Calculated properties

Calculations on KLiZnSe2 (I-4m2) with GGA-PBEsol (remark: doubtful) yield a hole conductivity effective mass (directional harmonic mean) of 0.874 m_0.